- TaWMo2N4 (C2), neutral interstitial C, 24-atom supercell: r²SCAN density of states within about 0.4 eV of the Fermi level 0.388 states/eV per atom
- Hf3Zr3PdSb2 (P31m), neutral Pd-on-Sb antisite defect, 27-atom supercell: PBEsol density of states within about 0.4 eV of the Fermi level 0.905 states/eV per atom